First-principles data

Crystal & Symmetry & Method & Calculated E$_g$ [eV] \\
\hline
ordered In$_{0.25}$Ga$_{0.25}$Al$_{0.5}$P$_{0.75}$Sb$_{0.25}$ & Cm & M06-2X & 3.64 \\